Calculated properties

Compound  Case  Method  Remark  γs [J m⁻²]
(01-11) surface of hexagonal (P-3m1) La2O3  at a water chemical potential of -1.5 eV relative to the isolated molecule at 0 K, lowest termination found  r2SCAN+rVV10  this method missed its lab check  0.87